DFT results

MgHf$_3$N$_4$ (space group I4/mmm) / DFT-r2SCAN (remark: doubtful) / volume: 11 Å³ per atom
Bi2RuTiO6 (space group R-3m) / DFT-PBEsol / volume: 12 Å³ per atom
Zr$_2$In$_2$C (space group R-3m) / DFT-PBEsol / volume: 20 Å³ per atom
MoPd$_8$ (space group I4/mmm), (001)-plane biaxial strain: -0.75% / DFT-HSE06 / volume: 15 Å³ per atom
B$_2$PAs (space group P3m1), (0001)-plane biaxial strain: +1.2% / PET-OMat-S (machine-learned potential) / volume: 13 Å³ per atom
Sc$_2$CrAuC (space group Cmmm), 120° spin spiral / DFT-PBEsol / volume: 15 Å³ per atom
Hf3MoC4 (space group I4/mmm) / DFT-r2SCAN / volume: 12 Å³ per atom
MnAu$_2$Sn (space group Fm-3m) / OFR2 / volume: 18 Å³ per atom
FeBi$_2$F$_8$ (space group C2/m), (001)-plane biaxial strain: +0.5% / DFT-PBEsol / volume: 14 Å³ per atom
Mn2Fe3Al4 (space group P-3m1), at 12 GPa / DFT-HSE06 / volume: 13 Å³ per atom
Ag$_2$CdSnSSe$_3$ (space group Amm2) / MACE-MPA-0 (machine-learned potential) / volume: 28 Å³ per atom
Ta3Co7MoAl (space group P3m1) / DFT-PBEsol / volume: 13 Å³ per atom